First-principles data

Within PBE, rhombohedral CaCdC2O6 (No. 148) is found to have a theoretical VBM–CBM gap of 3.37 eV.